formula	case	functional	remark	result
P-3m1 hexagonal La2O3 (0001) film, free-standing, 4 cation layers	hkl for a 3.9 × 3.9 × 6.1 Å cell, 2×2 in-plane cell, +3 HF per face per 53 Å²	LDA on r2SCAN+rVV10 geometries	not checked against measurements; the film left that phase as it relaxed, and what it became depends on the search; the phase may yet survive in DFT	surface excess energy per unit area relative to the parent crystal and gaseous HF at 0 K, averaged over both sides -1.170 J/m²; relative energy with respect to bulk hexagonal P-3m1 and gas-phase HF at 0 K -487.6 meV per cation; ΔE per adsorbed HF with respect to the clean film (negative when adsorption is favored) -2.375 eV
a free-standing (0001) film of 6 cation layers cut from wurtzite (P63mc) ZnO	2×2 cell, with 3 × (Cl⁻ added on the positive face and H⁺ added on the negative face) per 36 Å² cell	r2SCAN+rVV10	not checked against measurements; unsure, as the film's gap is nearly or fully closed in r2SCAN+rVV10; includes the effect of the field from its faces' net charge	surface excess energy per unit area relative to the parent crystal and gaseous HCl at 0 K, averaged over both sides 0.468 J/m²; E_rel (refs. bulk P63mc WZ and free HCl, 0 K) 88.1 meV per cation
unsupported (0001) nanosheet of 6 cation layers taken from the wurtzite polymorph of GaN (P6_3mc)	2×2 surface unit cell, area 35 Å², 1 Cl⁻ added to the positively charged face and an equal number of H⁺ to the negatively charged face	PBEsol on r2SCAN+rVV10 geometries	not checked against measurements; unsure, as the film's gap is nearly or fully closed in r2SCAN+rVV10; without spin, though a triplet is lower in r2SCAN+rVV10; includes the effect of the field from its faces' net charge; it may have no barrier to the lower form; only metastable	surface excess energy per unit area relative to the parent crystal and gaseous HCl at 0 K, averaged over both sides 1.865 J/m²; E_rel (refs. bulk P63mc WZ and free HCl, 0 K) 340.8 meV per cation; energy of reaction of the pristine film with HCl, per charge pair formed on its faces (negative if exothermic) -5.348 eV
slab model of the orthorhombic Pca21 HfO2 (101) surface (free-standing, 8 cation layers)	P ∥ c, 3 HF(ads) per face, 36 Å² cell	r2SCAN+rVV10	not checked against measurements; includes the effect of the field from its faces' net charge; it may have no barrier to the lower form; only metastable	surface excess energy per unit area relative to the parent crystal and gaseous HF at 0 K, averaged over both sides -0.549 J/m²; formation energy relative to monoclinic P21/c bulk and gas-phase HF at 0 K -111.2 meV per cation; relative energy (vs. this slab's lowest-energy structure found) 116 meV per cation
slab model of the orthorhombic Pca21 ZrO2 (011) surface (free-standing, 8 cation layers)	polar axis along c, clean surfaces	one-shot HSE06 on r2SCAN+rVV10 orbitals and geometries	not checked against measurements; includes the effect of the field from its faces' net charge; it may have no barrier to the lower form; only metastable	surface excess energy per unit area relative to the parent crystal, averaged over both sides 1.567 J/m²; total energy relative to the bulk m-phase (P21/c) 525.0 meV per cation
a free-standing (101) film of 8 cation layers cut from polar orthorhombic (Pca21) Hf0.5Zr0.5O2	polar axis c, Hf and Zr in alternate planes, with 3 HCl taken up on each face per 37 Å² cell	LDA on r2SCAN+rVV10 geometries	not checked against measurements; includes the effect of the field from its faces' net charge; it may have no barrier to the lower form; only metastable	surface excess energy per unit area relative to the parent crystal and gaseous HCl at 0 K, averaged over both sides -0.220 J/m²; formation energy relative to monoclinic P21/c bulk and gas-phase HCl at 0 K -20.0 meV per cation